a shorted capacitor of polar (Pca21) HfO2 (111) between Ru(0001) electrodes, 6 cation planes thick, hcp Ru strained to fit the film, abrupt single-domain model, polarization counted from cubic fluorite, with 1 O removed for each outermost cation at its top interface, polarized toward the top interface by r2SCAN+rVV10 (remark: not checked against measurements) => P_z(film center)/P_z(bulk) 85 %
short-circuited Ru(0001)/Hf₀.₅Zr₀.₅O₂(111)/Ru(0001) capacitor with a polar Pca2_1 film, 6 cation planes thick, ordered alloy, hcp Ru strained to fit the film, abrupt single-domain model, polarization counted from cubic fluorite, with Ta in place of the metal of the electrode's first plane at its top interface, polarized away from the top interface by r2SCAN+rVV10 (remark: not checked against measurements; an electrode reconstructed) => P_z(film center)/P_z(bulk) 127 %
short-circuited Mo(110)/Hf₀.₅Zr₀.₅O₂(001)/Mo(110) capacitor with a polar Pca2_1 film, 8 cation planes thick, ordered alloy, bcc Mo strained to fit the film, abrupt single-domain model, polarization counted from cubic fluorite, with Ti in place of the metal of the electrode's first plane at its top interface, polarized away from the top interface by r2SCAN+rVV10 (remark: not checked against measurements) => P_z(film center)/P_z(bulk) 108 %
wurtzite-phase Al₀.₈₆B₀.₁₄N(0001) layer between two aluminum (111) contacts held at the same potential, 8 cation planes thick, ordered alloy with zigzag chains of the rarer cation, fcc Al strained to fit the film, abrupt single-domain model by r2SCAN+rVV10 (remark: not checked against measurements; the electrode is strained by up to 5.2%; an electrode reconstructed) => P_z(film center)/P_z(bulk) 100 %